Computed values

## amorphous InGaZnO4 of low density (5.24 g/cm³), O atom (bonded to 1 In, 1 Ga and 2 Zn; 3.08 Å from the defect) at interstitial H (charge +1; as a hydroxyl; nearest metals Ga at 2.5 Å, Zn at 2.7 Å, In at 2.9 Å, Ga at 3.0 Å and In at 3.0 Å)
HSE06 on r2SCAN geometries results
remark: such values missed their lab check; a learned potential made the glass; the sign means little, as η is near 1
¹⁷O C_Q: -1.82 MHz

## amorphous ternary oxide containing gallium and zinc in a mole ratio of 1 to 2, O atom (bonded to 2 Ga and 1 Zn at 1.82 to 1.98 Å) (the higher in coupling of 2 such), quenched sample no. 1, free of defects
r2SCAN results
remark: such values missed their lab check; a learned potential made the glass
¹⁷O C_Q: 6.06 MHz
quadrupole asymmetry parameter η: 0.31

## non-crystalline In–Ga–Zn oxide with [In]:[Ga]:[Zn] = 10:1:1, O atom (bonded to 4 In; 3.61 Å from the defect) at interstitial H (charge -1; as H on metal; nearest metals In at 1.8 Å, In at 1.9 Å, Ga at 3.1 Å, Ga at 3.3 Å and In at 3.3 Å)
r2SCAN results
remark: such values missed their lab check; a learned potential made the glass; usually not the lowest form at this charge; includes a lasting rearrangement of the glass
¹⁷O C_Q: 1.26 MHz
quadrupole asymmetry parameter η: 0.87

## amorphous In-Ga oxide (In:Ga = 1:2), O atom (neighbours Ga at 1.85 Å (which has 4 O), Ga at 1.87 Å (4 O), Ga at 1.91 Å (4 O); 2.35 Å from the defect) at an O vacancy (charge +2; the missing O was bonded to 4 Ga; nearest metals Ga at 2.1 Å, Ga at 2.1 Å, Ga at 2.1 Å, Ga at 2.2 Å and Ga at 3.3 Å)
HSE06 on r2SCAN geometries results
remark: such values missed their lab check; a learned potential made the glass
¹⁷O C_Q: 6.80 MHz
quadrupole asymmetry parameter η: 0.36

## amorphous In-Ga-Zn oxide (In:Ga:Zn = 4:2:3), O atom (bonded to 1 In, 1 Ga and 1 Zn; 3.92 Å from the defect) at interstitial H (charge -1; as a hydroxyl; nearest metals Zn at 2.3 Å, Zn at 2.3 Å, Zn at 2.5 Å, In at 2.7 Å and In at 3.1 Å)
LAK on r2SCAN geometries results
remark: such values missed their lab check; a learned potential made the glass; it may ionize in a larger cell; metals trap two of the electrons, and in HSE06 such forms are almost never as stable as charge +1
¹⁷O C_Q: 3.91 MHz

## amorphous In-Ga-Zn oxide (In:Ga:Zn = 1:2:1), O atom (bonded to 1 In and 2 Ga; 3.40 Å from the defect) at an O vacancy (charge 0; the missing O was bonded to 3 Ga; nearest metals Ga at 1.5 Å, Ga at 1.7 Å, Ga at 2.6 Å, Ga at 3.4 Å and Zn at 3.4 Å)
r2SCAN results
remark: such values missed their lab check; a learned potential made the glass
¹⁷O C_Q: 5.09 MHz
quadrupole asymmetry parameter η: 0.08

## non-crystalline In–Ga–Zn oxide with [In]:[Ga]:[Zn] = 2:2:1, O atom (bonded to 3 In and 1 Ga; 3.86 Å from the defect) at interstitial H (charge -1; as a hydroxyl; nearest metals Ga at 2.4 Å, In at 2.6 Å, In at 2.7 Å, In at 3.2 Å and In at 3.2 Å)
HSE06 on r2SCAN geometries results
remark: such values missed their lab check; a learned potential made the glass; metals trap two of the electrons, and in HSE06 such forms are almost never as stable as charge +1; includes a lasting rearrangement of the glass
¹⁷O C_Q: 2.96 MHz

## amorphous In-Ga-Zn oxide (In:Ga:Zn = 1:4:1), O atom (bonded to 3 Ga; 2.84 Å from the defect) at an O vacancy holding one H (charge +1; as H on metal; the missing O was bonded to 3 Ga; nearest metals Ga at 1.8 Å, Ga at 2.0 Å, Ga at 2.1 Å, Ga at 2.8 Å and Ga at 3.4 Å)
r2SCAN results
remark: such values missed their lab check; a learned potential made the glass
¹⁷O C_Q: 5.75 MHz
quadrupole asymmetry parameter η: 0.22

## amorphous In-Ga-Zn oxide (In:Ga:Zn = 1:3:6), O atom (bonded to 1 In, 1 Ga and 2 Zn; to 1 In, 1 Ga and 1 Zn without the defect; 2.70 Å from the defect) at an O vacancy holding two H (charge 0; as two H on metals; the missing O was bonded to 1 In, 1 Ga and 2 Zn; nearest metals Ga at 1.8 Å, Zn at 1.8 Å, Zn at 2.5 Å, In at 2.9 Å and Zn at 3.5 Å)
HSE06 on r2SCAN geometries results
remark: such values missed their lab check; a learned potential made the glass; includes a lasting rearrangement of the glass
¹⁷O C_Q: 3.92 MHz

## amorphous In-Zn oxide (In:Zn = 5:1), O atom (bonded to 4 In; 3.35 Å from the defect) at an O vacancy (charge 0; the missing O was bonded to 3 In and 1 Zn; nearest metals In at 1.8 Å, Zn at 2.4 Å, In at 2.6 Å, In at 2.7 Å and In at 3.0 Å)
HSE06 on r2SCAN geometries results
remark: such values missed their lab check; a learned potential made the glass; it may ionize in a larger cell
¹⁷O C_Q: -3.60 MHz

## amorphous In-Ga oxide (In:Ga = 1:1), O atom (bonded to 2 In and 1 Ga; 3.38 Å from the defect) at interstitial H (charge -1; as a hydroxyl; nearest metals In at 2.7 Å, In at 2.7 Å, Ga at 2.9 Å, In at 3.0 Å and In at 3.0 Å)
LAK on r2SCAN geometries results
remark: such values missed their lab check; a learned potential made the glass; metals trap two of the electrons, and in HSE06 such forms are almost never as stable as charge +1
¹⁷O C_Q: 4.11 MHz

## non-crystalline In–Ga–Zn oxide with [In]:[Ga]:[Zn] = 3:2:1, O atom (bonded to 1 In and 2 Ga at 1.89 to 2.12 Å), quenched sample no. 2, free of defects
HSE06 on r2SCAN geometries results
remark: such values missed their lab check; a learned potential made the glass
¹⁷O C_Q: 3.61 MHz

## amorphous In-Ga-Zn oxide (In:Ga:Zn = 5:1:3), O atom (bonded to 2 In, 1 Ga and 1 Zn; 2.86 Å from the defect) at an O vacancy holding two H (charge 0; as two H on metals; the missing O was bonded to 2 In and 1 Zn; nearest metals In at 2.1 Å, In at 2.1 Å, Zn at 2.2 Å, In at 3.2 Å and Zn at 3.2 Å)
LAK on r2SCAN geometries results
remark: such values missed their lab check; a learned potential made the glass
¹⁷O C_Q: -1.31 MHz

## amorphous ternary oxide containing indium and zinc in a mole ratio of 1 to 2, O atom (bonded to 2 In and 2 Zn at 1.98 to 2.09 Å), quenched sample no. 2, free of defects
r2SCAN with semicore states results
remark: such values missed their lab check; a learned potential made the glass
¹⁷O C_Q: 1.96 MHz

## non-crystalline In–Ga–Zn oxide with [In]:[Ga]:[Zn] = 3:1:2, O atom (bonded to 2 In and 1 Ga at 1.85 to 2.22 Å), quenched sample no. 7, free of defects
HSE06 on r2SCAN geometries results
remark: such values missed their lab check; a learned potential made the glass
¹⁷O C_Q: 5.08 MHz

## non-crystalline In–Ga–Zn oxide with [In]:[Ga]:[Zn] = 2:1:1, O atom (bonded to 1 Ga and 2 Zn; 2.42 Å from the defect) at interstitial H (charge -1; as H on metal; nearest metals In at 1.8 Å, Zn at 1.9 Å, Zn at 1.9 Å, Zn at 2.3 Å and Ga at 3.2 Å)
r2SCAN results
remark: such values missed their lab check; a learned potential made the glass; usually not the lowest form at this charge
¹⁷O C_Q: 4.44 MHz
quadrupole asymmetry parameter η: 0.56

## amorphous ternary oxide containing gallium and zinc in a mole ratio of 1 to 1, O atom (bonded to 3 Ga and 1 Zn at 1.89 to 2.01 Å), quenched sample no. 2, free of defects
LAK on r2SCAN geometries results
remark: such values missed their lab check; a learned potential made the glass
¹⁷O C_Q: 2.70 MHz

## amorphous Ga-Zn oxide (Ga:Zn = 1:5), O atom (bonded to 3 Zn; 3.54 Å from the defect) at interstitial H (charge +1; as a hydroxyl; nearest metals Ga at 2.3 Å, Zn at 2.6 Å, Ga at 2.7 Å, Zn at 2.9 Å and Zn at 3.1 Å)
LAK on r2SCAN geometries results
remark: such values missed their lab check; a learned potential made the glass
¹⁷O C_Q: 3.74 MHz

## amorphous In₂O₃, O atom (bonded to 4 In at 2.14 to 2.29 Å), quenched sample no. 3, free of defects
HSE06 on r2SCAN geometries results
remark: such values missed their lab check; a learned potential made the glass
¹⁷O C_Q: -2.05 MHz

## amorphous ternary oxide containing indium and zinc in a mole ratio of 1 to 1, O atom (bonded to 1 In and 3 Zn; 3.61 Å from the defect) at an O vacancy (charge 0; the missing O was bonded to 4 In; nearest metals In at 1.9 Å, In at 2.1 Å, In at 2.2 Å, In at 2.4 Å and Zn at 3.5 Å)
LAK on r2SCAN geometries results
remark: such values missed their lab check; a learned potential made the glass; it may ionize in a larger cell; the sign means little, as η is near 1
¹⁷O C_Q: -3.03 MHz

## amorphous Ga₂O₃, O atom (bonded to 3 Ga at 1.80 to 2.08 Å), quenched sample no. 1, free of defects
LAK on r2SCAN geometries results
remark: such values missed their lab check; a learned potential made the glass
¹⁷O C_Q: -3.83 MHz

## non-crystalline In–Ga–Zn oxide with [In]:[Ga]:[Zn] = 2:3:1, O atom (bonded to 2 In and 1 Ga at 1.96 to 2.09 Å), quenched sample no. 2, free of defects
LAK on r2SCAN geometries results
remark: such values missed their lab check; a learned potential made the glass
¹⁷O C_Q: 4.60 MHz